Computed values

* thorium oxysulfide (ThOS) (space group P4/nmm): r2SCAN+rVV10 density ρ 8.77 g/cm³, signed distance to the hull of all other phases (positive above) -120 meV/atom, cohesive energy per atom 7.50 eV/atom; vs measured: density = 8.78 g/cm³ (tetragonal)
* perovskite-type ScRh₃B: r2SCAN+rVV10 magnetic moment per atom 0.00 μB per atom
* Ti₃InN(211) surface (space group Pm3̄m): GGA-PBE surface energy σ 1.94 J/m²
* SiC: 4H-SiC with 3 Si added and 2 C removed, structure ed0d0a: PBEsol energy relative to the starting structure -1.99 eV